Crystal  Symmetry  Case  Functional  Remark  Result  lab value
Cd2SSe  R-3m  (11-20) surface, 6.0 Å film  GGA-PBE  doubtful  DOS within ~0.2 eV of E_F 0.368 states/eV per atom  -
Ge7C  Cm  (010) surface, 3.8 Å film  PBE+D3  -  E_vac − E_CBM 4.3 eV  -
TiSSe  P3m1, #156  -  vdW-DF  -  DOS within ~0.2 eV of E_F 0.221 states/eV per atom; Fermi velocity averaged over the Fermi surface 3.473 10⁵ m/s  -
tantalum(IV) carbide (11-20)  P63mc, #186  6.9-Å-thick slab  GGA-PBEsol  -  electron work function 4.1 eV  TaC (Fm-3m): work function 3.93 eV (298 K)
In4GaAs5  Cm  -  GGA-PBEsol  -  a 7.358 Å; length of lattice vector b 4.248 Å; c lattice constant 17.52 Å  -
ordered In0.6Ga0.2Al0.2P (010)  Imm2, #44  8.1-Å-thick slab  GGA-PBEsol  -  E_vac − E_CBM 4.2 eV  -
ScHfCu2 (110)  P4/mmm, #123  6.8-Å-thick slab  GGA-PBE  -  DOS within ~0.2 eV of E_F 1.174 states/eV per atom  -
Pb3STe2  P-3m1, #164  -  HSE03  -  theoretical band gap 0.9 eV  -